compound; method; remark; E_F − E_v at the interface [eV]
GaTa electrode on amorphous HfO2; r²SCAN with HSE06 band edges; "a learned potential made the glass; doubtful"; 4.003